Computed values

* ScInO$_3$ (space group R32), +3% isotropic strain within the (0001) plane: GGA-PBE (remark: doubtful) directional harmonic mean hole mass ⟨1/m$_h$*⟩⁻¹ 2.859 mₑ
* RbPdNiF5 (space group Imma): PBE+U ΔH$_f$ -2.3 eV per atom